DFT results

| crystal | theory | electron barrier from the lower sheet into the upper [eV] |
|---|---|---|
| BiOBr on GeBi2Te4 | r2SCAN+rVV10 with HSE06 band edges | -0.155 |
| vertical LaOI/MoSTe heterostructure of monolayers | r2SCAN+rVV10 with HSE06 band edges | 0.763 |